Simulation summary

Crystal, Symmetry, System, Theory, Remark, Result
pyrite-type SiN2, -, "ruthenium atom occupying a silicon lattice site, 1 in 16", PBEsol+SOC, "doubtful: the moment doesn't fit the electron count, so bands are partly filled on this k-mesh", total spin magnetic moment of the cell 1.764 μ_B; maximum site-projected spin moment 1.189 μ_B; maximum absolute local orbital moment 0.393 μ_B
In12SnBi3, P4/mmm, "neutral antisite indium on the bismuth sublattice (site 2 of 2), 32-atom cell", DFT (PBEsol), doubtful, average DOS within approximately ±0.4 eV of the Fermi level 0.465 states/eV per atom
BeZnGe2As4, I-42m, "tellurium atom occupying an arsenic lattice site, 1 in 16", hybrid DFT (HSE06), doubtful: it includes the strain energy of another functional's geometry, ΔE_sub 0.82 eV
CaAg2S2, P-3m1, -, DFT (PBEsol), -, calculated minimum direct energy gap 0.768 eV
WCo5Pt6, Cmmm, "(010) surface, 17.0 Å film", PET-OMat-S (machine-learned potential), -, surface energy 2.15 J m-2
hexagonal YGaO3, P63cm, "Zn substituting for Ga, 1 in 6", DFT (PBEsol), -, total spin magnetic moment of the cell 1 μ_B; maximum site-projected spin moment 0.153 μ_B
Sn5Ge7, P3, "manganese atom occupying a tin lattice site (next to 1 Ge and 3 Sn), 1 in 15", hybrid DFT (HSE06), -, average DOS within approximately ±0.4 eV of the Fermi level 0.134 states/eV per atom; spin polarization ratio near the Fermi energy 5.98 %; total spin magnetic moment of the cell 4.142 μ_B; maximum site-projected spin moment 4.312 μ_B
Na2CdMnCl6, R3, "neutral interstitial manganese, 30-atom cell", DFT-LDA, -, total spin magnetic moment of the cell 20 μ_B; maximum site-projected spin moment 4.274 μ_B
Hf5Te4, I4/m, "(101) surface, 14.1 Å film", DFT (r2SCAN), -, mean nearest-neighbour (NN) spacing 2.864 Å; vertical distance between the film's topmost and bottommost nuclei 12.97 Å; minimum interatomic distance 2.765 Å
HgTe, P3_221, "sodium atom occupying a mercury lattice site, 1 in 12", PBEsol+D3, doubtful: it includes the strain energy of another functional's geometry, ΔE_sub -1.45 eV
HfTa2NbN4 (11-20), P3m1, 4.5 Å film, hybrid DFT (HSE06), -, average DOS within approximately ±0.2 eV of the Fermi level 0.355 states/eV per atom
Zr5FeSb3, P63/mcm, "Ni substituting for Fe, 1 in 4", SevenNet-l3i5 (machine-learned potential), -, ΔE_sub -0.70 eV